First-principles data

crystal	symmetry	functional	remark	result
Ni2SiO4	Fd-3m	Boltzmann equation in r2SCAN+U	without scattering by spins	κL,max/κL,min at 300 K from the r²SCAN+U phonon BTE 1.00; smallest principal value of the r2SCAN+U lattice thermal conductivity tensor at 300 K 28.5 W/m-K; r2SCAN+U BTE lattice thermal conductivity κ_lat at 300 K, averaged over x, y and z 28.49 W/m-K
cobalt vanadium oxide Co2V2O7	P21/c	Boltzmann equation in r2SCAN+U	without scattering by spins	κL,max/κL,min at 300 K from the r²SCAN+U phonon BTE 1.22; smallest principal value of the r2SCAN+U lattice thermal conductivity tensor at 300 K 5.00 W/m-K; r2SCAN+U BTE lattice thermal conductivity κ_lat at 300 K, averaged over x, y and z 5.64 W/m-K
delafossite FeAgO2	R-3m	Boltzmann equation in r2SCAN+U	without scattering by spins	κL,max/κL,min at 300 K from the r²SCAN+U phonon BTE 1.55; minimum over directions of the lattice thermal conductivity κl at 300 K from Boltzmann transport using r2SCAN with a Hubbard U correction 17.25 W/m-K; isotropically averaged lattice contribution to the thermal conductivity at 300 K (DFT+U, r2SCAN functional) 20.43 W/m-K
zinc nickel oxide ZnNi2O4	I41/a	Boltzmann equation in r2SCAN+U	without scattering by spins	κL,max/κL,min at 300 K from the r²SCAN+U phonon BTE 1.06; minimum over directions of the lattice thermal conductivity κl at 300 K from Boltzmann transport using r2SCAN with a Hubbard U correction 21.54 W/m-K; isotropically averaged lattice contribution to the thermal conductivity at 300 K (DFT+U, r2SCAN functional) 21.97 W/m-K